Calculated properties

1. tin silicide SnSi2 (space group I4/mmm): PW91 theoretical band gap 0.0 eV
2. SnGe2O6 (space group C222): MS2 theoretical band gap 2.9 eV
3. aluminum nitride AlN (space group Fm-3m), [001]–[110] shear strain: +1.2%: PBEsol+D3 theoretical band gap 4.3 eV; vs experiment: unstrained AlN (hexagonal): band gap = 6.2 eV (300 K, direct)
4. F2HSc (space group P4/mmm): PBE0 theoretical band gap 5.5 eV
5. VSe2, sheet, +1% uniaxial strain along a shortest lattice vector: HSEsol (remark: not the ground state) theoretical band gap 0.0 eV
6. O2Si (space group Fddd), +0.5% uniaxial deformation along [100]: GGA-PBE theoretical band gap 5.5 eV; vs experiment: unstrained O2Si (phase not stated): band gap = 9.0 eV (indirect)
7. tantalum rhenium sulfide TaReS4 (space group P-6m2): TPSS theoretical band gap 0.0 eV
8. ruthenium iron sulfide RuFeS4 (space group P2/m), (010) biaxial strain, ε = +0.5%: HSE theoretical band gap 1.9 eV